Simulation summary

According to DFT-HSE06, mercury selenide (HgSe) (No. 136) has a calculated band gap E_g of 0.00 eV. In the lab, HgSe (F-43m) shows a band gap of 0.0 eV (zero-gap material).
According to DFT-r2SCAN, V6RuCo (Pm-3) has a heat of formation of -0.22 eV atom⁻¹.
According to EAM (force field), Cu2FePd (No. 99) (uniaxially strained by +2% along [100], zero transverse strain) (remark: without LO-TO splitting) has a highest Γ-point phonon frequency of 251 cm-1.
At the HSEsol level, ITeY (No. 129) shows a calculated direct band gap of 1.728 eV.